Task: estimate the HSE06 on r²SCAN geometries result for the basal 90° Shockley partial in SiC [P63mc] (4H polytype, Burgers vector 1/3⟨1-100⟩, line along ⟨11-20⟩, glide plane (0001), core structure: glide set, with the single-period reconstruction, dipole array with cores 19 Å apart) (remark: not checked against measurements).
Answer: line energy (core, elastic and stacking fault parts, mean of the C and Si cores) 1.452 eV/Å